Simulation summary

## BaSrTiRuO6 in P4mm
GGA-PBE results
remark: doubtful
DOS spin polarization near E_F: 9.53 %
maximum spin magnetic moment on a single atom: 0.216 μ_B

## trigonal IrCoNiAl3 in P3m1, trigonal
MACE-MPA-0 (machine-learned potential) results
second-order elastic constant C44: 65.01 GPa
ν_VRH: 0.324
longitudinal sound velocity v_l (polycrystalline): 5.885 km s⁻¹
v_t (polycrystal): 3.004 km s⁻¹
θ_D from the mean sound velocity: 430.4 K

## trigonal ordered Cd0.5Hg0.5S0.5Te0.5 in P3m1, trigonal, +1.2% uniaxial strain along [0001]
Stillinger-Weber (force field) results
average volume per atom: 29.1 Å3/atom

## cubic NaInO in F-43m, cubic
GGA-PBEsol results
average volume per atom: 18.0 Å3/atom

## orthorhombic CSi2O6 in C222, orthorhombic
MACE-MPA-0 (machine-learned potential) results
average volume per atom: 11.8 Å3/atom

## Ca2F3Cl in R3m
GGA-PBEsol results
second-order elastic constant C33: 66.94 GPa
second-order elastic constant C44: 18.83 GPa
ν_VRH: 0.299
longitudinal sound velocity v_l (polycrystalline): 5.340 km s⁻¹
v_t (polycrystal): 2.859 km s⁻¹
θ_D from the mean sound velocity: 373.2 K

## orthorhombic Fe2Co2PtNi in Amm2, orthorhombic, +1.2% biaxial strain in the (010) plane
GGA-PBEsol results
distance from Fe to its farthest first-shell neighbor: 2.577 Å
strain along the (010) plane normal: -1.487 %

## monoclinic HfSSe in C2/m, monoclinic, +2.4% shear strain between [010] and [100]
PET-OMat-S+D3(BJ) (machine-learned potential) results
lowest zone-center optical phonon frequency (negative if imaginary): 54.55 cm-1

## Sn2GeSiO8 in Pmmm, +2% biaxial strain in the (100) plane
MACE-MPA-0 (machine-learned potential) results
average volume per atom: 11.1 Å3/atom

## monoclinic RuCoIr2Si8 in P2/m, monoclinic, at 2.5 GPa
GGA-PBEsol results
calculated band gap: 0.00 eV

## tetragonal LaNiSi in I4_1md, tetragonal, -1.5% biaxial strain in the (001) plane
WC results
average volume per atom: 19.4 Å3/atom

## ZrMo2O8, two-dimensional structure, +2% biaxial strain in its plane
r2SCAN meta-GGA results
IP: 9.12 eV

## Ga5AlN6 in P3m1
LAK results
average volume per atom: 11.6 Å3/atom

## NbNiSi2 in I-4m2, on the lattice of NbNiAl2
GGA-PBEsol results
net spin moment: 0.00 Bohr magnetons per atom

## tetragonal NaInTe2 in I4/mcm, tetragonal, at 1 GPa
GGA-PBE results
electron band mass: 0.23 m0

## tetragonal ordered Sn0.5Si0.5O2 in I4_1md, tetragonal
HSE06@PBE results
calculated lowest direct band-gap energy E_dir: 3.958 eV